Calculated properties

BeZn3SeS3 (space group R3m) | r2SCAN | formation energy -1.0 eV per atom
SrB2C2 (space group P4/mbm), (100)-oriented surface, 13.5 Å film | r2SCAN+D3(BJ)-ATM+SOC | theoretical electronic band gap 0.2 eV
SnGeSb4Te8 (space group C2/m), sheet, 2 layers | r2SCAN+rVV10 | mean NN distance 3.001 Å | thickness between the outermost atoms 24.86 Å | average layer-to-layer distance 13.91 Å
sodium actinium lead sulfide NaAcPb2S4 (space group I4/mmm), (100)-oriented surface, 14.8 Å film | r2SCAN | valence band maximum below the vacuum level 4.4 eV
TiWCoPt intermetallic (space group Pmmm), neutral vacant Co site (Va_Co), 32-atom cell | HSE06 | density of states within about 0.4 eV of the Fermi energy 0.632 states/eV per atom
ZB GaAs, Cu-for-Ga substitution (Cu_Ga), 1 in 16 | r2SCAN | ΔE_sub 2.0 eV
yttrium indium sulfide Y3InS (space group Cmcm) | HSE06 | theoretical electronic band gap 0.0 eV
lead cadmium tin sulfide Pb2CdSn3S6 (space group P-1), Zn-for-Cd substitution (Zn_Cd), 1 in 4 | PBEsol | unit-cell parameter a 4.093 Å | b lattice parameter 8.176 Å | cell parameter along the c axis 9.105 Å | ⟨d⟩ from the doped site to its 6 NNs 2.676 Å | per-atom volume change ΔV/V0 -0.385 %